| Crystal | Space group | Method | Remark | Result | observed |
|---|---|---|---|---|---|
| K4BeP2 | R-3m | r2SCAN+rVV10 | - | a-axis lattice thermal conductivity at 300 K (r2SCAN, phonon BTE) 1.74 W/mK; b-axis lattice thermal conductivity at 300 K from the Boltzmann transport equation with r2SCAN 1.74 W/mK; lattice thermal conductivity along the c axis at 300 K (BTE, r2SCAN) 1.51 W/mK; phonon mean-free-path at a normalised accumulated thermal conductivity of 0.5 at 300 K (Peierls–Boltzmann equation, r²SCAN) 14.7 nm; directionally averaged lattice thermal conductivity κl at 300 K for a monoisotopic composition (Peierls–Boltzmann equation, r2SCAN) 1.67 W/mK; τ_4ph⁻¹/τ_tot⁻¹ for heat-carrying modes (r2SCAN-BTE, T = 300 K) 11.9 % | - |
| V8O | No. 136 | r2SCAN+rVV10 | without scattering by electrons; metallic, and in good metals electrons carry most of the heat; the lattice part leaves out scattering by electrons, so may be too high | a-axis lattice thermal conductivity at 300 K (r2SCAN, phonon BTE) 31.03 W/mK; b-axis lattice thermal conductivity at 300 K from the Boltzmann transport equation with r2SCAN 31.03 W/mK; lattice thermal conductivity along the c axis at 300 K (BTE, r2SCAN) 61.40 W/mK; directionally averaged lattice thermal conductivity κl at 300 K for a monoisotopic composition (Peierls–Boltzmann equation, r2SCAN) 41.18 W/mK; highest principal lattice thermal conductivity (LTC) at 300 K from an r2SCAN phonon BTE calculation 61.40 W/mK | - |
| chalcopyrite zinc silicon arsenide | - | r2SCAN+rVV10 | - | a-axis lattice thermal conductivity at 300 K (r2SCAN, phonon BTE) 23.69 W/mK; b-axis lattice thermal conductivity at 300 K from the Boltzmann transport equation with r2SCAN 23.69 W/mK; lattice thermal conductivity along the c axis at 300 K (BTE, r2SCAN) 21.16 W/mK; phonon mean-free-path at a normalised accumulated thermal conductivity of 0.5 at 300 K (Peierls–Boltzmann equation, r²SCAN) 267.6 nm; directionally averaged lattice thermal conductivity κl at 300 K for a monoisotopic composition (Peierls–Boltzmann equation, r2SCAN) 23.79 W/mK; τ_4ph⁻¹/τ_tot⁻¹ for heat-carrying modes (r2SCAN-BTE, T = 300 K) 10.1 % | thermal conductivity = 14 W/(m K) (298 K), thermal conductivity = 0.14 W/(cm K) (300 K) |
| Cu2CdGeSe3S | No. 8 | r²SCAN | - | a-axis lattice thermal conductivity at 300 K (r2SCAN, phonon BTE) 4.41 W/mK; b-axis lattice thermal conductivity at 300 K from the Boltzmann transport equation with r2SCAN 3.91 W/mK; lattice thermal conductivity along the c axis at 300 K (BTE, r2SCAN) 4.04 W/mK; phonon mean-free-path at a normalised accumulated thermal conductivity of 0.5 at 300 K (Peierls–Boltzmann equation, r²SCAN) 160.3 nm; directionally averaged lattice thermal conductivity κl at 300 K for a monoisotopic composition (Peierls–Boltzmann equation, r2SCAN) 4.01 W/mK; four-phonon contribution to the total scattering rate of heat-carrying phonons at 300 K (r2SCAN) 15.2 % | - |
| ordered Mg0.5Zn0.5S | No. 115 | r²SCAN | - | a-axis lattice thermal conductivity at 300 K (r2SCAN, phonon BTE) 18.92 W/mK; b-axis lattice thermal conductivity at 300 K from the Boltzmann transport equation with r2SCAN 18.92 W/mK; lattice thermal conductivity along the c axis at 300 K (BTE, r2SCAN) 15.00 W/mK; phonon mean-free-path at a normalised accumulated thermal conductivity of 0.5 at 300 K (Peierls–Boltzmann equation, r²SCAN) 96.1 nm; directionally averaged lattice thermal conductivity κl at 300 K for a monoisotopic composition (Peierls–Boltzmann equation, r2SCAN) 18.55 W/mK; τ_4ph⁻¹/τ_tot⁻¹ for heat-carrying modes (r2SCAN-BTE, T = 300 K) 9.7 % | - |
| NiSeO4 | Cmcm | r²SCAN | without scattering by spins | a-axis lattice thermal conductivity at 300 K (r2SCAN, phonon BTE) 13.65 W/mK; b-axis lattice thermal conductivity at 300 K from the Boltzmann transport equation with r2SCAN 10.44 W/mK; lattice thermal conductivity along the c axis at 300 K (BTE, r2SCAN) 9.69 W/mK; directionally averaged lattice thermal conductivity κl at 300 K for a monoisotopic composition (Peierls–Boltzmann equation, r2SCAN) 11.44 W/mK; highest principal lattice thermal conductivity (LTC) at 300 K from an r2SCAN phonon BTE calculation 13.65 W/mK | - |
| Cu2InBS4 | I-4 | r²SCAN | - | a-axis lattice thermal conductivity at 300 K (r2SCAN, phonon BTE) 4.34 W/mK; b-axis lattice thermal conductivity at 300 K from the Boltzmann transport equation with r2SCAN 4.34 W/mK; lattice thermal conductivity along the c axis at 300 K (BTE, r2SCAN) 4.32 W/mK; phonon mean-free-path at a normalised accumulated thermal conductivity of 0.5 at 300 K (Peierls–Boltzmann equation, r²SCAN) 64.2 nm; directionally averaged lattice thermal conductivity κl at 300 K for a monoisotopic composition (Peierls–Boltzmann equation, r2SCAN) 4.38 W/mK; τ_4ph⁻¹/τ_tot⁻¹ for heat-carrying modes (r2SCAN-BTE, T = 300 K) 12.8 % | - |
| CdGa4Sb4S | No. 160 | r2SCAN+rVV10 | - | a-axis lattice thermal conductivity at 300 K (r2SCAN, phonon BTE) 14.33 W/mK; b-axis lattice thermal conductivity at 300 K from the Boltzmann transport equation with r2SCAN 14.33 W/mK; lattice thermal conductivity along the c axis at 300 K (BTE, r2SCAN) 9.44 W/mK; phonon mean-free-path at a normalised accumulated thermal conductivity of 0.5 at 300 K (Peierls–Boltzmann equation, r²SCAN) 153.8 nm; directionally averaged lattice thermal conductivity κl at 300 K for a monoisotopic composition (Peierls–Boltzmann equation, r2SCAN) 12.92 W/mK; τ_4ph⁻¹/τ_tot⁻¹ for heat-carrying modes (r2SCAN-BTE, T = 300 K) 17.0 % | - |
| Ga2GeS | No. 122 | r²SCAN | - | a-axis lattice thermal conductivity at 300 K (r2SCAN, phonon BTE) 9.35 W/mK; b-axis lattice thermal conductivity at 300 K from the Boltzmann transport equation with r2SCAN 9.35 W/mK; lattice thermal conductivity along the c axis at 300 K (BTE, r2SCAN) 9.37 W/mK; phonon mean-free-path at a normalised accumulated thermal conductivity of 0.5 at 300 K (Peierls–Boltzmann equation, r²SCAN) 109.3 nm; directionally averaged lattice thermal conductivity κl at 300 K for a monoisotopic composition (Peierls–Boltzmann equation, r2SCAN) 9.52 W/mK; τ_4ph⁻¹/τ_tot⁻¹ for heat-carrying modes (r2SCAN-BTE, T = 300 K) 7.9 % | - |
| half-Heusler titanium nickel tin | No. 216 | r2SCAN+rVV10 | - | a-axis lattice thermal conductivity at 300 K (r2SCAN, phonon BTE) 18.60 W/mK; b-axis lattice thermal conductivity at 300 K from the Boltzmann transport equation with r2SCAN 18.60 W/mK; lattice thermal conductivity along the c axis at 300 K (BTE, r2SCAN) 18.60 W/mK; phonon mean-free-path at a normalised accumulated thermal conductivity of 0.5 at 300 K (Peierls–Boltzmann equation, r²SCAN) 107.2 nm; directionally averaged lattice thermal conductivity κl at 300 K for a monoisotopic composition (Peierls–Boltzmann equation, r2SCAN) 19.70 W/mK; τ_4ph⁻¹/τ_tot⁻¹ for heat-carrying modes (r2SCAN-BTE, T = 300 K) 3.0 % | thermal conductivity = 9 W/(m K) (half-Heusler, polycrystal, 298 K, approximate, total) |
| BiSbTe3 | No. 160 | r2SCAN+rVV10 | - | a-axis lattice thermal conductivity at 300 K (r2SCAN, phonon BTE) 1.85 W/mK; b-axis lattice thermal conductivity at 300 K from the Boltzmann transport equation with r2SCAN 1.85 W/mK; lattice thermal conductivity along the c axis at 300 K (BTE, r2SCAN) 0.63 W/mK; phonon mean-free-path at a normalised accumulated thermal conductivity of 0.5 at 300 K (Peierls–Boltzmann equation, r²SCAN) 20.8 nm; directionally averaged lattice thermal conductivity κl at 300 K for a monoisotopic composition (Peierls–Boltzmann equation, r2SCAN) 1.45 W/mK; τ_4ph⁻¹/τ_tot⁻¹ for heat-carrying modes (r2SCAN-BTE, T = 300 K) 8.2 % | BiSbTe3 (R-3m): thermal conductivity = 0.6 W/(m K) (single crystal, in the basal plane, 298 K, lattice part, p-type), thermal conductivity = 1 W/(m K) (lattice part, p-type) |
| CaY2O4 | No. 227 | r²SCAN | - | a-axis lattice thermal conductivity at 300 K (r2SCAN, phonon BTE) 16.61 W/mK; b-axis lattice thermal conductivity at 300 K from the Boltzmann transport equation with r2SCAN 16.61 W/mK; lattice thermal conductivity along the c axis at 300 K (BTE, r2SCAN) 16.61 W/mK; phonon mean-free-path at a normalised accumulated thermal conductivity of 0.5 at 300 K (Peierls–Boltzmann equation, r²SCAN) 127.8 nm; directionally averaged lattice thermal conductivity κl at 300 K for a monoisotopic composition (Peierls–Boltzmann equation, r2SCAN) 16.70 W/mK; four-phonon contribution to the total scattering rate of heat-carrying phonons at 300 K (r2SCAN) 3.78 % | - |
| SnB4O7 | Pmn21 | r²SCAN | - | a-axis lattice thermal conductivity at 300 K (r2SCAN, phonon BTE) 4.06 W/mK; b-axis lattice thermal conductivity at 300 K from the Boltzmann transport equation with r2SCAN 8.16 W/mK; lattice thermal conductivity along the c axis at 300 K (BTE, r2SCAN) 8.00 W/mK; phonon mean-free-path at a normalised accumulated thermal conductivity of 0.5 at 300 K (Peierls–Boltzmann equation, r²SCAN) 7.1 nm; directionally averaged lattice thermal conductivity κl at 300 K for a monoisotopic composition (Peierls–Boltzmann equation, r2SCAN) 7.01 W/mK; τ_4ph⁻¹/τ_tot⁻¹ for heat-carrying modes (r2SCAN-BTE, T = 300 K) 7.2 % | - |
| CrTeBr | No. 59 | r2SCAN+rVV10 | without scattering by electrons or spins; metallic, and in good metals electrons carry most of the heat; the lattice part leaves out scattering by electrons, so may be too high | a-axis lattice thermal conductivity at 300 K (r2SCAN, phonon BTE) 13.02 W/mK; b-axis lattice thermal conductivity at 300 K from the Boltzmann transport equation with r2SCAN 6.68 W/mK; lattice thermal conductivity along the c axis at 300 K (BTE, r2SCAN) 0.95 W/mK; directionally averaged lattice thermal conductivity κl at 300 K for a monoisotopic composition (Peierls–Boltzmann equation, r2SCAN) 7.08 W/mK; highest directional κL at 300 K (r2SCAN+vdW) 13.0 W/mK | - |
| Sc3SbTe3 | No. 214 | r²SCAN | without scattering by electrons | a-axis lattice thermal conductivity at 300 K (r2SCAN, phonon BTE) 3.83 W/mK; b-axis lattice thermal conductivity at 300 K from the Boltzmann transport equation with r2SCAN 3.83 W/mK; lattice thermal conductivity along the c axis at 300 K (BTE, r2SCAN) 3.83 W/mK; directionally averaged lattice thermal conductivity κl at 300 K for a monoisotopic composition (Peierls–Boltzmann equation, r2SCAN) 4.04 W/mK; highest principal lattice thermal conductivity (LTC) at 300 K from an r2SCAN phonon BTE calculation 3.83 W/mK | - |
| Ga2SiO4F2 | No. 62 | r²SCAN | - | a-axis lattice thermal conductivity at 300 K (r2SCAN, phonon BTE) 13.10 W/mK; b-axis lattice thermal conductivity at 300 K from the Boltzmann transport equation with r2SCAN 11.44 W/mK; lattice thermal conductivity along the c axis at 300 K (BTE, r2SCAN) 12.14 W/mK; phonon mean-free-path at a normalised accumulated thermal conductivity of 0.5 at 300 K (Peierls–Boltzmann equation, r²SCAN) 100.6 nm; directionally averaged lattice thermal conductivity κl at 300 K for a monoisotopic composition (Peierls–Boltzmann equation, r2SCAN) 12.30 W/mK; τ_4ph⁻¹/τ_tot⁻¹ for heat-carrying modes (r2SCAN-BTE, T = 300 K) 3.3 % | - |